Computed values

When 6-atom Mn cluster on the Cu(111) surface (lowest flat-lying form) is calculated with r²SCAN+rVV10, the shortest intracluster Mn–Mn distance is 2.68 angstrom, the closest contact with a surface Cu atom is 2.41 angstrom, the net Bader charge of the cluster is 2.04 e, the net Hirshfeld spin moment of the cluster is 0.2 μB and the adhesion energy relative to the free cluster frozen in its supported geometry (positive = bound) is 11.62 eV. When Mn_4 cluster on the clean GaN(101̄0) surface (lowest heaped or upright form) is calculated with r²SCAN+rVV10, the shortest intracluster Mn–Mn distance is 2.54 angstrom, the closest contact with a surface N atom is 1.93 angstrom, the net Bader charge of the cluster is 1.17 e, the net Hirshfeld spin moment of the cluster is 8.1 μB and the adhesion energy relative to the free cluster frozen in its supported geometry (positive = bound) is 5.85 eV.